[r²SCAN+U] monoclinic CsCoAlF6 [C2/m]: max. atomic moment = 2.63 μB, magnetisation μ0M = 0.00 T, energy by which FM order is favored over the best competing order = -3 meV per magnetic atom
[DFT (r2SCAN)] cubic Hf6Ni7Be16 [Fm-3m]: formation energy per atom = -0.39 eV atom⁻¹
[r²SCAN+rVV10] hexagonal NaZnP [P63/mmc]: average volume per atom = 19.5 A^3/atom
[DFT (r2SCAN)] tetragonal Ce6YTh [I4mm], no spin: shear modulus = 28.5 GPa, Young's modulus = 67.9 GPa
[r²SCAN+U] rhombohedral CoRhCl6 [R3]: max. atomic moment = 2.60 μB, magnetisation μ0M = 0.13 T, abs(P(EF)) = 99 %, energy by which FM order is favored over the best competing order = -13 meV per magnetic atom
[DFT (r2SCAN)] monoclinic Mg4(CN2)N2 [P2/m]: magnetic moment = 0.00 μ_B/atom
[DFT (PBE)] monoclinic CuFeF5 [C2/c]: density ρ = 2.68 g cm⁻³, energy above the lowest-energy combination of other phases = 28 meV atom⁻¹, energy of cohesion = 3.91 eV atom⁻¹
[DFT (r2SCAN)] cubic La4Pd5Bi4 [P-43m]: theoretical Eg = 0.00 eV
[DFT (r2SCAN)] defect chalcopyrite CdAl2S4 [I-4]: formation energy per atom = -1.17 eV atom⁻¹
[DFT (PBE)] shandite-type Ni3Pb2Se2 [R-3m]: formation energy per atom = -0.24 eV atom⁻¹
[r²SCAN+U] cubic Mg2CrO4 [Fd-3m]: magnetic moment = 0.00 μ_B/atom
[DFT (PBE)] tetragonal Sc2OsB2 [P4/mbm]: magnetic moment = 0.00 μ_B/atom